Crystal  Symmetry  Case  Theory  Remark  Result
amorphous ternary oxide containing indium and zinc in a mole ratio of 1 to 2  -  Zn atom (neighbours O at 1.92, 1.95 and 1.99 Å; H at 1.63 Å; nearest metal Zn at 2.80 Å; 1.63 Å from the defect) at an O vacancy holding one H (charge -1; as H on metal; the missing O was bonded to 4 Zn; nearest metals Zn at 1.8 Å, Zn at 1.8 Å, Zn at 2.0 Å, Zn at 2.1 Å and Zn at 2.9 Å)  HSE06 ΔSCF on r2SCAN geometries  not checked against measurements; a learned potential made the glass; it may ionize in a larger cell; metals trap two of the electrons, and in HSE06 such forms are almost never as stable as charge +1; without the cell's charged background, about 0.2 eV higher per unit of positive charge  core-level Zn 2p binding-energy shift (relative to its element's mean in the defect-free film) 0.06 eV
amorphous In-Zn oxide (In:Zn = 1:5)  -  Zn atom (with a share of the trapped electrons; neighbours O at 1.90, 2.10 and 2.14 Å; nearest metal Zn at 2.44 Å; 2.01 Å from the defect) at an O vacancy (charge 0; the missing O was bonded to 1 In and 3 Zn; nearest metals Zn at 1.5 Å, Zn at 2.0 Å, Zn at 2.4 Å, In at 2.5 Å and Zn at 3.1 Å)  LAK ΔSCF on r2SCAN geometries  not checked against measurements; a learned potential made the glass  core-level Zn 2p binding-energy shift (relative to its element's mean in the defect-free film) -0.06 eV
amorphous ternary oxide containing gallium and zinc in a mole ratio of 1 to 5  -  Zn atom (neighbours O at 1.92, 2.00, 2.14 and 2.41 Å; H at 1.61 Å; nearest metal Zn at 2.92 Å; 1.61 Å from the defect) at interstitial H (charge -1; as H on metal; nearest metals Zn at 1.6 Å, Zn at 1.6 Å, Zn at 2.8 Å, Zn at 2.9 Å and Zn at 3.2 Å)  LAK ΔSCF on r2SCAN geometries  not checked against measurements; a learned potential made the glass; usually not the lowest form at this charge; includes a lasting rearrangement of the glass; without the cell's charged background, about 0.2 eV higher per unit of positive charge  core-level Zn 2p binding-energy shift (relative to its element's mean in the defect-free film) -0.26 eV
amorphous multicomponent oxide with In, Ga and Zn cations in a mole ratio of 3:1:1  -  Zn atom (with a share of the trapped electrons; neighbours O at 1.94, 2.10 and 2.41 Å; nearest metal Ga at 2.43 Å; 2.78 Å from the defect) at interstitial H (charge -1; as a hydroxyl; nearest metals In at 2.6 Å, Zn at 2.8 Å, In at 2.8 Å, In at 2.9 Å and In at 3.0 Å)  r2SCAN ΔSCF  not checked against measurements; a learned potential made the glass; it may ionize in a larger cell; metals trap two of the electrons, and in HSE06 such forms are almost never as stable as charge +1; includes a lasting rearrangement of the glass; without the cell's charged background, about 0.2 eV higher per unit of positive charge  core-level Zn 2p binding-energy shift (relative to its element's mean in the defect-free film) 0.01 eV
zinc-blende ZnSe  F-43m  Ge on Zn's site, charge 0, atom: Zn with 4 Se at 2.44 to 2.45 Å, 4.1 Å from the defect  PBEsol ΔSCF on r2SCAN geometries  such values missed their lab check, which had only other elements  core-level Zn 2p binding-energy shift (relative to the perfect crystal) -0.01 eV
amorphous ternary oxide containing gallium and zinc in a mole ratio of 1 to 2  -  Zn atom (neighbours O at 1.95, 2.00, 2.05, 2.13 and 2.26 Å; nearest metal Zn at 2.95 Å), defect-free quenched configuration #4  r2SCAN ΔSCF  not checked against measurements; a learned potential made the glass  core-level Zn 2p binding-energy shift (relative to its element's mean in the defect-free film) -0.14 eV
amorphous Ga-Zn oxide (Ga:Zn = 2:1)  -  Zn atom (neighbours O at 1.90, 1.98 and 2.04 Å; H at 1.72 Å; nearest metal Ga at 2.91 Å; 1.72 Å from the defect) at interstitial H (charge -1; as H on metal; nearest metals Zn at 1.7 Å, Zn at 1.7 Å, Ga at 2.5 Å, Ga at 3.1 Å and Ga at 3.3 Å)  LAK ΔSCF on r2SCAN geometries  not checked against measurements; a learned potential made the glass; usually not the lowest form at this charge; includes a lasting rearrangement of the glass; without the cell's charged background, about 0.2 eV higher per unit of positive charge  core-level Zn 2p binding-energy shift (relative to its element's mean in the defect-free film) 0.11 eV